DFT results

When FeCoRh2As4 (Cc, no. 9) is calculated with HSE06 (remark: doubtful: it includes the strain energy of another functional's geometry), the formation energy referenced to the Pmn21 phases of CoRhAs2 and FeRhAs2 is -8.449 meV/atom.